* Ti2RuSi2(100) surface (space group P4/mbm, No. 127), 9.2 Å thick: DFT-r2SCAN electron work function 4.34 eV
* AlGaBi2O8 (space group Immm): MACE-MPA-0 (machine-learned potential) transverse sound velocity vt of the polycrystalline aggregate 3.269 km/s, θD^el 473.3 K
* Sr2AuZn3 (space group Fmmm, No. 69), neutral Zn vacancy defect (site 2 of 2), 36-atom supercell, referenced to the pure elements: DFT-r2SCAN E_form 0.75 eV
* Hg3Zn2Te5 (space group I-4m2, No. 119): DFT-r2SCAN formation energy from the elements -0.33 eV atom⁻¹
* BiSb5Se3Te6 (space group P3m1), neutral Bi-on-Se antisite (next to 6 Sb), 45-atom cell, from the pure elements: r2SCAN+D3(BJ) E_form 1.68 eV
* MoAs2 (space group Cmc21), neutral As vacancy (5-fold site), 36-atom cell, As-rich: DFT-PBEsol E_form 3.04 eV
* La4AuAg2Ga (space group R-3m), (10-10) surface, 6.1 Å film: DFT-HSE06 density of states within about 0.2 eV of the Fermi energy 0.538 states/eV per atom
* Au5Cu7 (space group C2/m), neutral O interstitial, 36-atom cell, Au-rich: DFT-HSE06 (remark: doubtful: it includes the strain energy of another functional's geometry) E_form 0.36 eV
* MgScZnIn (space group F-43m, No. 216), Au at the Mg position, on 1 of 8 sublattice sites: DFT-HSE06 energy of substitution -0.23 eV
* Pd3NiZn2 (space group Cmmm, No. 65): DFT-PBEsol vL (polycrystal) 4.777 km/s, transverse sound velocity vt of the polycrystalline aggregate 2.087 km/s, θD^el 296.2 K
* ScHfIr2 (space group P4/mmm, No. 123): HISS density of states within about 0.2 eV of the Fermi energy 0.210 states/eV per atom, average vF 9.252 10⁵ m/s
* Zn2GeSiN4 (space group I-42m, No. 121), neutral Si vacancy defect, supercell of 40 atoms: B1WC computed energy separation between the highest filled and lowest empty states 1.097 eV, net spin magnetic moment per cell 4 μB, largest on-site spin moment 0.569 μB